Computed values

La2Hf2O7(110) covered by BeTe(110); r²SCAN+rVV10; work of separation 0.97 J/m²; shortest distance across 1.53 Å; interface dipole 1.75 eV
TaS2 on GaN(000-1); r²SCAN with HSE06 band edges (remark: this method failed its lab check); electron barrier 0.27 eV; hole barrier 2.88 eV
chlorine interstitial at the NiSi(100)/Si(111) interface, incorporated dose: 1.3x10^14 at/cm2; hybrid DFT (HSE06) (remark: another sort of site lies lower; the contact is strongly strained; a lone dopant may differ; an idealized interface; the same calculation in r2SCAN failed its lab check); energy relative to the main interface site (as an interstitial, in the interior of Si) 1.44 eV; energy relative to the main interface site (as an interstitial, in the interface) 0.00 eV; energy relative to the main interface site (in place of Si, in the first atomic layer of Si) -0.62 eV; energy relative to the main interface site (as an interstitial, in the interior of NiSi) 3.38 eV
La0.5Y0.5AlO3/LaAl0.75Sc0.25O3 on LaAl0.75Sc0.25O3(001); a dielectric-dependent hybrid + spin-orbit coupling (remark: this method failed a lab check: barrier for electrons); electron barrier from the first layer into the second -0.465 eV